First-principles data

a-InGaZnO (In:Ga:Zn = 2:1:3), O atom (bonded to 1 Ga and 2 Zn; 2.97 Å from the defect) at an O vacancy holding one H (charge -1; as H on metal; the missing O was bonded to 2 In and 2 Zn; nearest metals Zn at 1.8 Å, Zn at 1.9 Å, In at 2.4 Å, In at 3.1 Å and Zn at 3.5 Å) by HSE06 on r²SCAN geometries (remark: such values missed their lab check; a learned potential made the glass; the structure isn't a minimum in HSE06; it may ionize in a larger cell; metals trap two of the electrons, and in HSE06 such forms are almost never as stable as charge +1) -> ¹⁷O NMR quadrupolar coupling parameter C_Q 5.01 MHz
indium zinc oxide (amorphous, 2 In per 1 Zn), O atom (neighbours Zn at 1.99 Å (which has 4 O), In at 2.09 Å (4 O), In at 2.18 Å (5 O), In at 2.30 Å (5 O); 2.65 Å from the defect) at an O vacancy holding one H (charge +1; as H on metal; the missing O was bonded to 4 In; nearest metals In at 1.9 Å, In at 2.4 Å, In at 2.4 Å, In at 2.8 Å and Zn at 3.5 Å) by r2SCAN (remark: such values missed their lab check; a learned potential made the glass) -> ¹⁷O NMR quadrupolar coupling parameter C_Q -2.15 MHz, quadrupole asymmetry parameter η 0.66
a-InGaZnO (In:Ga:Zn = 5:1:3), O atom (bonded to 2 In and 1 Ga at 1.83 to 2.18 Å), undefected host, quenched structure no. 5 by r2SCAN (remark: such values missed their lab check; a learned potential made the glass) -> ¹⁷O NMR quadrupolar coupling parameter C_Q 5.37 MHz, quadrupole asymmetry parameter η 0.16
a-InGaZnO (In:Ga:Zn = 1:3:6), O atom (bonded to 2 Ga and 1 Zn; 3.27 Å from the defect) at an O vacancy (charge +2; the missing O was bonded to 1 Ga and 3 Zn; nearest metals Zn at 2.2 Å, Ga at 2.3 Å, Zn at 2.5 Å, Zn at 2.6 Å and Ga at 3.1 Å) by LAK on r²SCAN geometries (remark: such values missed their lab check; a learned potential made the glass; includes a lasting rearrangement of the glass) -> ¹⁷O NMR quadrupolar coupling parameter C_Q 4.27 MHz
indium gallium oxide (amorphous, 3 In per 1 Ga), O atom (bonded to 2 In; to 3 In without the defect; 1.59 Å from the defect) at interstitial H (charge -1; as a hydroxyl; nearest metals In at 2.6 Å, In at 2.6 Å, In at 2.9 Å, In at 3.2 Å and In at 3.5 Å) by LAK on r²SCAN geometries (remark: such values missed their lab check; a learned potential made the glass; metals trap two of the electrons, and in HSE06 such forms are almost never as stable as charge +1; the sign means little, as η is near 1) -> ¹⁷O NMR quadrupolar coupling parameter C_Q 3.01 MHz
gallium zinc oxide (amorphous, 1 Ga per 1 Zn), O atom (bonded to 2 Ga and 1 Zn; to 2 Ga and 2 Zn without the defect; 3.60 Å from the defect) at interstitial H (charge +1; as a hydroxyl; nearest metals Zn at 2.4 Å, Zn at 2.4 Å, Zn at 2.6 Å, Ga at 2.7 Å and Zn at 2.7 Å) by r2SCAN (remark: such values missed their lab check; a learned potential made the glass; includes a lasting rearrangement of the glass) -> ¹⁷O NMR quadrupolar coupling parameter C_Q 4.36 MHz, quadrupole asymmetry parameter η 0.86
a-InGaZnO (In:Ga:Zn = 3:1:1), O atom (bonded to 2 In and 2 Zn at 1.88 to 2.22 Å), undefected host, quenched structure no. 7 by HSE06 on r²SCAN geometries (remark: such values missed their lab check; a learned potential made the glass; the sign means little, as η is near 1) -> ¹⁷O NMR quadrupolar coupling parameter C_Q -3.05 MHz
In$_2$O$_3$ (amorphous), O atom (bonded to 4 In at 2.13 to 2.36 Å), undefected host, quenched structure no. 5 by r2SCAN (remark: such values missed their lab check; a learned potential made the glass) -> ¹⁷O NMR quadrupolar coupling parameter C_Q 1.96 MHz, quadrupole asymmetry parameter η 0.73